DFT-r2SCAN predicts that Au6AlGe (space group I4/mmm) has a bare Drude plasma energy of 6.45 eV, a minimum unscreened plasma energy over polarizations of 5.89 eV, a plasmonic quality factor −ε_1/ε_2 at 633 nm of 0.59, a total solar absorptance of an opaque surface of 30 %, a light transmittance τ_v of a 10 nm layer of 22 % and an energy width ΔE of the hyperbolic window of 0.00 eV.